At the r2SCAN + dilute-defect thermodynamics level, Al8Mo3 in C2/m (0.2 at.% excess Mo, cell with β = 101°) (remark: this method missed its lab check on diffusion in compounds; a lower path may exist; uses lower magnetic states in which it wasn't relaxed) shows an effective activation energy for Mo vacancy-mediated diffusion along the a axis at 300 °C (formation + migration) of 7.79 eV, a Q_eff ∥ a (300 °C, Al antisite-vacancy pair, formation + migration) of 12.61 eV and a total effective activation energy along a for diffusion by vacancy pairs (divacancies) at 300 °C, formation plus migration of 7.77 eV.